Crystal; Space group; Case; Method; Remark; Energy of the lowest plasmon for the best-conducting or the mean polarisation [eV]
CoNiSi₄; R3̄m, #166; -; r2SCAN, for the best-conducting or the mean polarisation; above a zero of ε1 at 1.57 eV that is too damped to count; 20.58
SrCaNi₂H₆; P4/nmm, #129; -; r2SCAN, for the best-conducting or the mean polarisation; -; 1.85
In₄Se₂S₃; C2/m, #12; -; r2SCAN+rVV10, for the best-conducting or the mean polarisation; -; 1.71
Ni₂Al₂GeSi; Pnma, #62; -; r2SCAN, for the best-conducting or the mean polarisation; above a zero of ε1 at 1.94 eV that is too damped to count; 18.13
BaSr2Hf6N9; P-3m1; -; r2SCAN, for the best-conducting or the mean polarisation; -; 1.88
Cs₂LiCu₅Se₆; P4₂/nnm, #134; wavelength: 555, thickness: 200; PBEsol, for the best-conducting or the mean polarisation; above a zero of ε1 at 1.92 eV that is too damped to count; 10.79
Li₂BaY₄Te₆; R3m, #160; -; r2SCAN, for the best-conducting or the mean polarisation; above a zero of ε1 at 1.82 eV that is too damped to count; 14.25
Ta₃As₂; I4/mmm, #139; -; r2SCAN+rVV10, for the best-conducting or the mean polarisation; above a zero of ε1 at 1.02 eV that is too damped to count; 21.45